elpasolite FeNaRb2F6 by r2SCAN+U -> D_calc 4.01 g/cm³, energy above the lowest-energy combination of other phases -49 meV per atom
YbClF (space group #129) by DFT-HSE06 -> calculated minimum direct band gap 3.24 eV
LiS4 (space group #5) by TASK -> calculated smallest vertical gap minus fundamental gap at the TASK level 0.53 eV
Mn2BiLaO6 (space group #5) by DFT-r2SCAN -> atomic volume 12.1 Å^3/atom